First-principles data

1. orthorhombic RuOBrCl in Imm2: r2SCAN+rVV10 shifted to the HSE06 gap direct absorption coefficient at 589 nm 66 per μm